First-principles data

Compound & Space group & Functional & Calculated gap between filled and empty levels [eV] \\
\hline
BrCl5Cs2Ge & I4mm, #107 & r²SCAN0 & 3.996 \\